DFT results

## Pd in place of one Al atom 4.0 Å below the Al-terminated Al3Ta(110) surface
r2SCAN+rVV10 on rescaled rev-vdW-DF2 geometries results
remark: the same calculation in rev-vdW-DF2 missed its lab check on pure metals
substitutional formation energy E_form (Pd supplied by solid palladium, Al removed to solid aluminum): 0.57 eV

## Ir substituting for one Ru atom at a depth of 2.1 Å in Ru(0001)
BEEF-vdW on rescaled rev-vdW-DF2 geometries results
remark: the same calculation in rev-vdW-DF2 missed its lab check on pure metals
substitutional formation energy E_form (Ir supplied by solid iridium, Ru removed to solid ruthenium): -0.06 eV
seg. energy (ref. like site at depth 4.2 Å, negative favors this site): 0.17 eV

## substitutional Zr at the Al site 4.1 Å below the Al/Co-terminated CoAl(110) surface
BEEF-vdW on rescaled rev-vdW-DF2 geometries results
remark: the same calculation in rev-vdW-DF2 missed its lab check on pure metals
substitutional formation energy E_form (Zr supplied by solid zirconium, Al removed to solid aluminum): 0.95 eV

## Ta in place of one Mo atom 5.2 Å below the Mo(111) surface
BEEF-vdW on rescaled rev-vdW-DF2 geometries results
remark: the same calculation in rev-vdW-DF2 missed its lab check on pure metals
substitutional formation energy E_form (Ta supplied by solid tantalum, Mo removed to solid molybdenum): -0.37 eV

## Pt substituting for one N atom in the outermost layer of the TiN(100) surface, Pt relaxes off the site
BEEF-vdW on rescaled rev-vdW-DF2 geometries results
remark: the same calculation in rev-vdW-DF2 missed its lab check on pure metals
Pt-for-N substitution energy vs. solid Pt (Pt source) and NH3(g) less 3/2 H2 (N sink): 1.08 eV
seg. energy (ref. like site at depth 4.3 Å, negative favors this site): -5.01 eV

## substitutional S at the Si site 2.6 Å below the Si/Ti-terminated Ti5Si3(0001) surface
r2SCAN+rVV10 on rescaled rev-vdW-DF2 geometries results
remark: the same calculation in rev-vdW-DF2 missed its lab check on pure metals; the slab may have a lower magnetic state
substitution energy of S for Si (S referenced to gas-phase H2S minus H2, Si to solid Si): -0.74 eV

## single antimony atom in place of Si in the top plane of the Si/Ti-terminated C54 TiSi2 (131) surface, axes a < b < c
BEEF-vdW on rescaled rev-vdW-DF2 geometries results
remark: the same calculation in rev-vdW-DF2 missed its lab check on pure metals
substitution energy of Sb for Si (Sb referenced to gas-phase SbH3 minus 3/2 H2, Si to solid Si): -1.76 eV
seg. energy (ref. like site at depth 4.6 Å, negative favors this site): -1.63 eV

## Hf in place of one Ta atom 3.7 Å below the N-terminated ε-TaN(10-11) surface
r2SCAN+rVV10 on rescaled rev-vdW-DF2 geometries results
remark: the same calculation in rev-vdW-DF2 missed its lab check on pure metals
substitutional formation energy E_form (Hf supplied by solid hafnium, Ta removed to solid tantalum): -1.36 eV

## substitutional Re on the W site in amorphous Ni55W45, mean over sites
RPBE on r2SCAN geometries results
remark: not checked against measurements; a learned potential made the glass; only 1 site gave a value
substitution energy relative to bulk Re and bulk W: -0.05 eV

## substitutional P on the Ti site in amorphous Ti47N33O20, mean over sites
RPBE on r2SCAN geometries results
remark: not checked against measurements; a learned potential made the glass
substitution energy relative to bulk P and bulk Ti: 3.25 eV

## S in place of one Zr atom 4.3 Å below the Si-terminated ZrSi2(021) surface, axes c < a < b, S relaxes off the site
r2SCAN+rVV10 on rescaled rev-vdW-DF2 geometries results
remark: the same calculation in rev-vdW-DF2 missed its lab check on pure metals
substitution energy of S for Zr (S referenced to gas-phase H2S minus H2, Zr to solid Zr): 4.71 eV
seg. energy (ref. like site at depth 4.6 Å, negative favors this site): 0.34 eV

## substitutional Ta at the Co site 1.9 Å below the Co/Si-terminated CoSi2(110) surface, Ta relaxes off the site
RPBE on rescaled rev-vdW-DF2 geometries results
remark: the same calculation in rev-vdW-DF2 missed its lab check on pure metals; metastable, as the impurity lies lower away from the site
E_sub (Ta from Ta(s), Co to FM Co(s)): 1.80 eV